DFT results

DFT (PBEsol) gives Mg2/Ti(0001) (most favorable lying-down configuration) (remark: the program warned about an electronic state; the slab's magnetism may be an artefact) a shortest intracluster Mg–Mg distance of 3.58 Å, a d$_{min}$(Ti_surf) of 2.65 Å, a m$_{s}$ of the cluster (Hirshfeld, net) of 0.0 Bohr magnetons and an adhesion energy relative to the free cluster frozen in its supported geometry (positive = bound) of 4.12 eV.